Computed values

Formula, Symmetry, Functional, Calculated VBM–CBM gap [eV]
In4AlPSb4, R3m, DFT-LDA, 0.00
rhombohedral Cl6MnTi, "R-3, rhombohedral", r²SCAN, 1.43